Simulation summary

Al3Co3Ir4Pt2 [I4/mmm] | DFT-PBEsol | density of states N(E) averaged over approximately EF ± 0.4 eV 0.970 states/eV per atom | spin polarisation near the Fermi level -13.57 % | Hill-averaged shear modulus GH 110.7 GPa | Hill-averaged Young's modulus 289.9 GPa | frequency of the highest optical mode at Γ in the computed cell 356.0 1/cm | maximum spin magnetic moment on a single atom 1.669 μB
ordered Rb0.8K0.2H [R-3m], (11-20) surface plane, t_film = 8.3 Å | HISS | calculated smallest direct gap 3.555 eV
ordered In0.5Al0.5As0.25Sb0.75 [P-4m2], neutral antisite arsenic on the antimony sublattice (next to 4 In), 32-atom supercell, referenced to the pure elements | DFT-r2SCAN | ΔEf -0.33 eV
CoNi4Pt2 [C2/m], (100) surface plane, t_film = 8.4 Å | PBEsol+DMFT | calculated band-gap energy 0.00 eV
ordered Ba0.5Ca0.5Mg0.5Zn0.5 [F-43m], neutral carbon interstitial, simulation box of 32 atoms | DFT-PBEsol | density of states N(E) averaged over approximately EF ± 0.4 eV 0.811 states/eV per atom
S8SnTaTi2 [C2/m], neutral missing sulfur atom (site 2 of 4), simulation box of 24 atoms | DFT-r2SCAN | density of states N(E) averaged over approximately EF ± 0.4 eV 0.540 states/eV per atom
AgCu8Pt3 [Pmmm], zinc on the platinum site (next to 12 Cu), substitution level 1/12 | r²SCAN+rVV10 | density of states N(E) averaged over approximately EF ± 0.4 eV 0.351 states/eV per atom
Pt3Si [Pnma], antimony on the silicon site, substitution level 1/8 | r²SCAN+rVV10+SOC | density of states N(E) averaged over approximately EF ± 0.4 eV 0.322 states/eV per atom
ordered Sn0.25Ge0.5Si0.25Te0.5S1.5 [P1] | DFT-PBEsol | volume per atom 26.9 Å^3/atom
CoSn4 [Ccce], (010) surface plane, t_film = 5.7 Å | DFT-HSE06 | work function Φ 4.23 eV
Ba2Rh [P-3m1], neutral carbon interstitial, simulation box of 36 atoms | DFT-HSE06 | density of states N(E) averaged over approximately EF ± 0.4 eV 0.517 states/eV per atom
CoHfSi [P4/nmm], (100) surface plane, t_film = 11.1 Å | DFT (LDA) (remark: doubtful: it includes the strain energy of another functional's geometry) | γ_surf 2.76 J m⁻²